single oxygen vacancy near the interface between (100)-oriented orthorhombic HfO₂ and the amorphous SiO₂ beneath it, 5.9 Å into the amorphous SiO2 from interface 2, at a site bonded to 2 Si by hybrid DFT (HSE06) (remark: one site in one model; shallow levels aren't counted) -> stable charge with the Fermi level at the VBM of orthorhombic HfO2 2 e, stable charge with the Fermi level at the CBM of orthorhombic HfO2 0.00 e